Calculated properties

formula; space group; system; theory; result
monoclinic InGa₅P₄As₂; Cm, monoclinic; neutral vacancy on the Ga sublattice (V_Ga) (site 3 of 5), cell size N_atoms = 36; r2SCAN; "net spin moment of the cell 1.074 μB; largest spin moment on one atom 0.257 μB"
monoclinic potassium gold carbide KAuC₂; C2/m, monoclinic; -; HSE06; calculated band gap 2.90 eV
α-B₂O₃; -; neutral F at an interstitial site (Fᵢ), 45-site supercell, μ_B at the B-rich limit; r2SCAN; formation energy 0.96 eV
hexagonal intermetallic CoPdNi₂; P6̄m2, hexagonal; (112̄0) slab, 7.7 Å thin film; HSE06; calculated band gap 0.00 eV
triclinic ordered ReS₀.₅Te₁.₅; P1̄, triclinic; atomically thin sheet, 1L; HSE06+D3; electron affinity 3.76 eV
Ru2PtAg; R3m; (11-20) surface, 5.4 Å film; BEEF-vdW; work function 4.77 eV
monoclinic ordered Pt₂Ge₀.₂Si₀.₈; C2/m, monoclinic; (110) slab, 10.7 Å thin film; r2SCAN; surface energy 1.99 J/m²
triclinic BaSiTe₃; P1̄, triclinic; (100) slab, 16.9 Å thin film; SCAN+rVV10; electron affinity 3.44 eV
monoclinic Sc₄Ir₂CuAgAl₈; Cm, monoclinic; -; PBEsol; volume 16.9 Å³ per atom
tetragonal intermetallic Nb₅Ir₄Pd; P4/mmm, tetragonal; (101) slab, 11.2 Å thin film; SOGGA; work function 4.17 eV
monoclinic ordered Ga₀.₆Al₀.₄P; C2, monoclinic; Sb atom occupying a P lattice site (Sb_P) (site 3 of 3), 1 out of 15; PBEsol; substitution energy 1.05 eV
tetragonal intermetallic SrAuZnGa₂; I4̄m2, tetragonal; neutral vacancy on the Au sublattice (V_Au), cell size N_atoms = 25; r2SCAN+SOC; density of states within about 0.4 eV of the Fermi level 0.422 states/eV per atom